Lu$_{2}$CrO$_{6}$ (Ccce, orthorhombic) | HSE | computed band gap 2.54 eV
AgGaSiTe$_{4}$ (I-4, tetragonal) | r²SCAN | volume 31.1 Å³/atom